DFT (r2SCAN) gives orthorhombic NiV2O6 in Cmmm, #65 (at the lattice parameters of NiTa2O6) a magnetic moment per atom of 0.22 μ_B/atom. DFT-PBEsol predicts that orthorhombic ordered In0.5Ga0.5As0.5Sb0.5 in Pmmn, #59 (remark: doubtful) has an average DOS within approximately ±0.2 eV of the Fermi level of 0.336 states/eV per atom. DFT (r2SCAN) gives trigonal Au4Ga3Bi3 in P3m1, #156 (ε_biax = -1% in the (0001) plane) a strain perpendicular to the (0001) plane of 1.337 %. DFT (r2SCAN) gives rhombohedral NaLi2Rh3Te6 in R-3, #148 a formation energy from the elements of -0.68 eV atom⁻¹.